Simulation summary

With DFT-PBEsol, we obtain for neutral interstitial O ($\mathrm{O_{i}}$) in ordered Ba$_{0.5}$Sr$_{0.5}$NbO$_3$ (space group Fm-3m) (30 atoms per supercell, pure elements as reference) a defect formation energy of -1.8 eV.

Calculations on a neutral Si vacancy (VSi) in ditantalum silicide (space group Fm-3m) (Si-rich case, periodic cell with 24 atoms) with DFT-r2SCAN (remark: doubtful: it includes the strain energy of another functional's geometry) yield a defect formation energy of 2.9 eV.